Simulation summary

According to r2SCAN+rVV10, a surface O atom (bonded to 3 La, and to Al of the adsorbate; 0.3 Å below the adsorbate-free surface's top heavy atom) beside the adsorbed product of the step O-H* + AlCl3 → O-AlCl2* + HCl on hydroxylated hexagonal La2O3(0001), with 10.0 OH per nm² (coverage 0.83 per nm²) (remark: one of several forms of this termination; the surface is metastable, as it has a lower form; the product may have lower forms) has a d_min(O–La) of 2.45 angstrom, a maximum O–La bond length of 3.07 angstrom and an oxygen–aluminum bond distance to the adsorbate of 1.71 angstrom.

According to ωB97M-V//ωB97X-D3(BJ), the gas-phase ion-pair formation e⁻ + Ti(NHMe)(NMe2)3 → Ti(NHMe)(NMe2)2⁺ + NMe2⁻ + e⁻ (remark: not checked against measurements) has a thermochemical threshold Eth(0 K) of 8.58 eV.

According to RPBE ΔSCF on r2SCAN+rVV10 geometries, a C atom (in C5H7O2; bonded to 3 H and C; one of 2 alike) of the adsorbed product of the step Cu(acac)2 → Cu(acac)* + acac* on clean Ir(111) surface (θ = 0.98 nm⁻²) (remark: not checked against measurements; the product may have lower forms) has a XPS chemical shift of C 1s vs. C bonded to 4 H in CH4(g) (adsorbate-free surface work function added) of -0.69 eV.

According to r2SCAN+rVV10, an O vacancy near the interface of an amorphous Al2O3 layer on a WSe2 monolayer (3.2 Å from interface 1 in a-Al2O3, coordinated by 4 Al) (remark: one site in one model; shallow levels aren't counted; includes a wider rearrangement of the stack; the defect moves or rebonds away from this site; a lower structure may be missing) has a charge state of lowest formation energy for EF at the WSe2 monolayer VBM of 2 e and an energetically favored charge state for a Fermi energy at the bottom of the conduction band of single-layer WSe2 of 1 e.

At the DFT (PBEsol) level, the band of the rock of CH3 bonded to C (mixed with the C-C stretch of CH3 bonded to C; the 3rd highest in wavenumber of 3 such; 2 modes per cell) at the reacting site before the step O-H* + O-SiH2(NHtBu)* → (O)2SiH2* + tBuNH2 (earlier: SiH2(NHtBu)2 binds at O-H and loses NHtBu as tBuNH2) on amorphous InGaZnO4 slab bearing 6.9 OH per square nanometer of surface (1.2 nm² supercell) (remark: not checked against measurements; one small patch, and a learned potential made the glass) shows an infrared intensity I⊥ (per cell, field perpendicular to the surface plane) of 1.1 km/mol.

At the DFT (PBEsol) level, randomly placed interstitial N atoms in Nb (Im-3m) (6.0 per 100 lattice sites) shows a calculated density of 8.56 g/cm^3 and a relative volume difference from the pristine crystal with the same number of sites (uncertain by 0.5 percentage points or more) of 2.5 %.

According to HSE06 on r2SCAN geometries, an O atom (bonded to 2 Ga and 1 Zn; 2.78 Å from the defect) at an O vacancy with one H 3.9 Å away (charge -1; as H on metal; the missing O was bonded to 2 Ga and 2 Zn; the metals nearest to the vacant site are Ga at 1.4 Å, Ga at 1.7 Å, Ga at 2.1 Å, Ga at 3.0 Å and Ga at 3.6 Å) in amorphous gallium-zinc oxide (5:1 Ga:Zn) (remark: such values missed their lab check; a learned potential made the glass; metals trap two of the electrons) has a ¹⁷O C_Q of 4.16 MHz.

According to DFT (r2SCAN), aluminum-site tin (Sn_Al) in ordered Ga0.25Al0.75P (P-43m, #215) (chemically ordered alloy) has a Bader charge of the Sn atom in charge state +1 of 1.07 e.

According to PBEsol on HSE06 geometries, P on Si's site next to Y on Hf's site in HfSiO4 (I41/amd) (charge +1, spin 1/2, about Cs symmetry, nucleus: Y with 8 O at 2.19 to 2.48 Å, part of the defect, 2.48 Å from the atom with the most spin) (remark: the isotropic part lacks core polarization) has an A_iso(⁸⁹Y) of 1.67 MHz and an anisotropic ⁸⁹Y hyperfine parameter b (A∥ = a + 2b) of 0.03 MHz.

At the rev-vdW-DF2 level, bond scission in SiBr3I* yielding SiBr2I* + Br* on Si-terminated HfSi(210) (axes chosen so that b < c < a) (remark: a lower path, on which other bonds change too, may exist; the barrier may be too low, as DFT didn't follow the whole path; it probably has a faster way to split) shows a Br–Si distance in the transition state, breaking bond of 3.04 angstrom, a rigid-slab imaginary frequency at the first-order saddle point, given as a positive number of 11 cm^-1, a net Bader charge of the adsorbate at the transition state of -1.06 e and a ZPE correction to Ea,fwd of 0.01 eV.

According to r2SCAN on r2SCAN+rVV10 geometries, a surface O atom (bonded to 3 Hf, and to S of the adsorbate; 0.2 Å below the adsorbate-free surface's top heavy atom) beside reacted SF4 (split into F3S (on Hf and O) and F (on Hf)) on bare monoclinic HfO2(-111) (coverage 0.76 per nm²) (remark: other products may be lower) has an atoms-in-molecules (AIM) charge on O in the ground state of -1.35 e and a Q_Bader of O (final state, incl. core-hole charge) of -0.80 e.

According to hybrid DFT (HSE06), interstitial C in zinc-blende GaAs (F-43m) (in its lowest form at each charge) (remark: the spin is unsure) has a hydrostatic strain-induced shift in formation energy for charge state q = 0 at ΔV/V = -1.5% of 97 meV, a hydrostatic strain-induced shift in formation energy for charge state q = 0 at ΔV/V = +1.5% of -94 meV, a change in defect formation energy at -2% biaxial strain in the (001) plane, most favorable orientation, charge state 0 of -86 meV, a change in defect formation energy at +2% biaxial strain in the (001) plane, most favorable orientation, charge state 0 of -253 meV, a change in defect formation energy at -1% strain under uniaxial stress along [110] for charge state 0, most favorable orientation of -59 meV and a change in defect formation energy at +1% strain under uniaxial stress along [110] for charge state 0, most favorable orientation of -64 meV.

At the rev-vdW-DF2 level, the sublimation 1/2 Ti2(C7H17N2O)2(OiPr)6(s) → TiC16H38N2O4(g) (C7H17N2O has SMILES CN(C)CC([O-])CN(C)C) (C2/c molecular crystal, 4 f.u. per primitive unit cell, hypothetical packing using the Zr analogue as template, disorder reduced to one ordered configuration) (remark: this method missed its lab check on differences between like compounds; the molecule's bonding changes as it leaves the crystal; this functional's sublimation energies depend on the pseudopotentials) shows a magnitude of the static lattice energy (vibrations neglected) of 106.4 kJ/mol and an enthalpy of sublimation at 298 K, estimated as the static sublimation energy minus 2RT of 101.4 kJ/mol.

At the RPBE//r2SCAN+rVV10 level, the reaction SnH4(g) → SnH3* + H* (dissociative adsorption) at the two atoms of one dimer (bare Ge and bare Ge) on otherwise Cl-covered Ge(001)-2×1 (2.56 nm² cell) (remark: r2SCAN+rVV10 missed its lab check on barriers) shows an activation barrier relative to the adsorbed state of 0.30 eV, an apparent activation energy (TS relative to the separated reactants) of 0.01 eV and a reverse reaction barrier of 1.18 eV.

According to HSE06 on r2SCAN geometries, an O atom (bonded to 4 In; 3.22 Å from the defect) at an O vacancy holding two H (charge +2; as one H on metal and a hydroxyl; the missing O was bonded to 2 In and 1 Zn; nearest metals Zn at 1.8 Å, In at 2.2 Å, In at 2.5 Å, In at 3.4 Å and In at 3.4 Å) in amorphous indium-zinc oxide (5:1 In:Zn) (remark: such values missed their lab check; a learned potential made the glass) has a ¹⁷O C_Q of 1.81 MHz.

At the DFT (r2SCAN) level, a Ga atom (neighbours O at 1.80, 1.83 and 1.84 Å; H at 1.74 Å; nearest metal Zn at 2.93 Å; 1.74 Å from the defect) at an O vacancy holding one H (charge 0; as H on metal; the missing O was bonded to 2 Ga and 2 Zn; nearest metals Zn at 2.0 Å, Zn at 2.1 Å, Ga at 2.1 Å, Ga at 2.3 Å and Zn at 3.1 Å) in a-In–Ga–Zn–O with cation ratio In:Ga:Zn = 1:3:6 (remark: a learned potential made the glass; this form is never the stable one in HSE06) shows a s-orbital spin population in the atom's PAW sphere of 0.003 electrons, a p spin population ρp inside the atom's PAW sphere of 0.008 electrons and a d-orbital spin population in the atom's PAW sphere of 0.003 electrons.

At the r2SCAN+rVV10 level, the band of the Si-O stretch of OH bonded to Ir and Si (one mode per cell) at the reacting site after the step O-H* + Ir(EtCp)(cod) → O-Ir(cod)* + EtCpH (cod = 1,5-cyclooctadiene) on α-cristobalite SiO2(101) surface with 4.9 single silanol groups per nm² (1.6 nm² supercell) (remark: such values missed their lab check in r2SCAN+rVV10; the product may have lower forms) shows an ω_harm of 850 cm^-1.

According to r2SCAN molecular dynamics, a primary knock-on aluminum atom in AlF3 (α-AlF3 structure, struck atom bonded to 6 F, 176-atom cell, T = 0 K, recoil along [1 -0.14 -0.86 -0.18] (four-index hexagonal axes), 22° off the nearest bond vector, passing 0.5 Å from the F atom 4.1 Å ahead) has a highest kinetic energy reached by any atom except the primary knock-on atom after a recoil of 11.9 eV of 4.8 eV, a highest kinetic energy reached by any atom except the primary knock-on atom after a recoil of 17.2 eV of 7.3 eV, a highest kinetic energy reached by any atom except the primary knock-on atom after a recoil of 20.6 eV of 8.9 eV, a highest kinetic energy reached by any atom except the primary knock-on atom after a recoil of 24.8 eV of 10.6 eV, a highest kinetic energy reached by any atom except the primary knock-on atom after a recoil of 29.7 eV of 12.8 eV and a highest kinetic energy reached by any atom except the primary knock-on atom after a recoil of 35.7 eV of 15.2 eV.

At the DFT (r2SCAN) level, an O atom (bonded to 3 In; 2.62 Å from the defect) at interstitial H (charge +1; as a hydroxyl; nearest metals Zn at 2.4 Å, In at 2.8 Å, In at 2.8 Å, In at 2.9 Å and In at 3.2 Å) in amorphous indium-zinc oxide (2:1 In:Zn) (remark: such values missed their lab check; a learned potential made the glass) shows a ¹⁷O C_Q of 4.04 MHz and a η (EFG) of 0.64.

According to rev-vdW-DF2, the reaction Al(MeCp)(CH3)2* → Al(CH3)2* + (MeCp)* on Al-terminated D023-ZrAl3(110) (remark: this method missed its lab check; no saddle, as the path falls straight to the products) has a peak energy of the proposed reaction pathway with respect to the adsorbed reactant of 0.10 eV and an apparent activation energy along the proposed path, relative to the reactant in the gas phase of -1.48 eV.

At the r2SCAN+rVV10//rev-vdW-DF2 level, the splitting of surface-bound N2H4 into surface-bound NH2NH and one hydrogen adatom on rhodium (211) precovered with methylcyclopentadienyl at an areal density of 1.7 nm⁻² (1.78 nm² surface supercell) (remark: not checked against measurements; the layer has a lower arrangement that the search missed; the slab's lower magnetic state isn't used) shows a reaction energy E_rxn, non-interacting separate adsorbates of -0.50 eV.

At the transition-state theory on PBEsol level, an isolated Ru adatom at the A-type step (square microfacet) of Ru(0001), with every third edge site occupied by Al (remark: the same calculation in r2SCAN+rVV10 missed its lab check on barriers; a lower route may have been missed; the added element's arrangement is assumed; the prefactor is assumed, and may be tenfold off) shows a step-edge exchange rate per path for adatom descent at 25 °C of 4500 s⁻¹, a step-edge exchange rate per path for adatom descent at 100 °C of 270000 s⁻¹, a step-edge exchange rate per path for adatom descent at 250 °C of 2.9e+07 s⁻¹ and a step-edge exchange rate per path for adatom descent at 400 °C of 3.9e+08 s⁻¹.

At the DFT (r2SCAN) level, a silicon vacancy defect adjacent to silicon-site phosphorus (v_Si–P_Si) in 4H-SiC (4H polytype, charge -3, Cs symmetry, local vibrational mode: the 3rd highest of 3 found about its light atoms, mostly of atoms other than the defect's P, in a phonon gap) (remark: its lab check passed, but had no case like this; the defect has a further local mode, which wasn't calculated) shows a harmonic vibrational wavenumber of 697 cm^-1 and a harmonic wavenumber for ¹²C → ¹³C isotopic substitution at a site 1.85 Å from the P atom of the defect of 681 cm^-1.

At the r2SCAN+rVV10 level, a surface Co atom (bonded to 7 Si, and to Si of the adsorbate; 0.4 Å below the adsorbate-free surface's top heavy atom) beside reacted SiBr4 (split into Br2Si (on Co and Si) and 2 × Br (on Co and Si)) on bare CoSi2(111) slab whose topmost trilayer is Si–Co–Si (θ = 0.91 nm⁻²) (remark: other products may be lower) shows a d_min(Co–Si) of 2.20 angstrom, a maximum Co–Si bond length of 2.47 angstrom and a cobalt–silicon bond distance to the adsorbate of 2.23 angstrom.

According to DD-PBE0 on HSE06 geometries, aluminum-site gallium adjacent to oxygen-site chlorine (Ga_Al–Cl_O) in α-Al2O3 (charge 0, spin 1/2, about C1 symmetry, nucleus: Cl with 3 Al at 2.13 to 2.23 Å and 1 Ga at 2.43 Å, part of the defect, 2.43 Å from the atom with the most spin) (remark: this charge is never the stable one; the isotropic part lacks core polarization) has a Fermi contact term for ³⁵Cl of 35.8 MHz and a ³⁵Cl dipolar hyperfine constant T (A∥ = a_iso + 2T) of 4.86 MHz.

According to HSE06 on r2SCAN geometries, an O atom (neighbours Ga at 1.91 Å (which has 4 O), In at 2.08 Å (4 O), In at 2.22 Å (5 O), In at 2.38 Å (6 O); 2.84 Å from the defect) at an O vacancy holding one H (charge +1; as H on metal; the missing O was bonded to 4 In; nearest metals In at 2.1 Å, In at 2.2 Å, In at 2.6 Å, In at 2.6 Å and In at 3.7 Å) in amorphous In-Ga-Zn oxide (In:Ga:Zn = 3:1:1) (remark: such values missed their lab check; a learned potential made the glass) has a ¹⁷O C_Q of -2.86 MHz and a η (EFG) of 0.70.

At the CCSD(T)//ωB97X-D3(BJ) level, the gas-phase dissociative electron attachment e⁻ + Pt(C2H4)(CO)2 → Pt(C2H4)(CO)⁻ + CO (remark: not checked against measurements) shows a thermochemical threshold Eth(0 K) of 0.53 eV.

According to harmonic transition-state theory on RPBE//rev-vdW-DF2, the reaction AlCl3* → AlCl2* + Cl* on Al-terminated Al3Ti(110) precovered with 17.1 Al per nm² (1.4 nm² cell) (remark: may be too fast, as any rise to the separated fragments isn't counted) has a log10 of the reactive uptake coefficient per gas-surface collision at T = 300 °C of -0.6.

At the r2SCAN with HSE06 band edges level, sulfur-site silicon (Si_S) in ordered ZnSe0.25S0.75 (P-43m, #215) (chemically ordered alloy) (remark: the host's gap may be too narrow) shows an E(-/0) - E_VBM of 1.69 eV, an E_CBM - E(-/0) of 1.34 eV, an E(2-/-) - E_VBM of 2.43 eV and an E_CBM - E(2-/-) of 0.61 eV.

At the rev-vdW-DF2 level, gaseous Er(bipy)(C8H4F3O3)3 (C8H4F3O3 has SMILES O=C(C=C([O-])C(F)(F)F)c1ccco1) (from the P21/c polymorph, 4 formula units per primitive cell, treated with an ordered model of its disorder) shows a dipole moment of 16.20 D, a ⟨Er–O⟩ of 2.290 angstrom and a ⟨Er–N⟩ of 2.530 angstrom.

According to hybrid DFT (HSE06), Ga on Si's site next to In on Si's site in diamond cubic Si (Fd-3m) (net spin 1 μB at charge -1 and 0 μB at charge -2) (remark: the pair isn't bound at some charges; such energies were too low in their lab check) has an optical ionization energy (vertical) for electron detrapping from charge -2 of 0.21 eV and a vertical luminescence energy for valence-band hole capture, initial defect charge -2 of 0.92 eV.

According to DFT (r2SCAN), a Ga atom (bonded to 5 O; 2.68 Å from the defect) at interstitial H (charge -1; as a hydroxyl; nearest metals Ga at 2.5 Å, Zn at 2.5 Å, Zn at 2.6 Å, Ga at 2.7 Å and In at 2.9 Å) in a-In–Ga–Zn–O with cation ratio In:Ga:Zn = 1:3:2 (remark: such values missed their lab check; a learned potential made the glass; metals trap two of the electrons, and in HSE06 such forms are almost never as stable as charge +1; includes a lasting rearrangement of the glass) has a ⁷¹Ga QCC (C_Q) of 15.6 MHz and a η (EFG) of 0.54.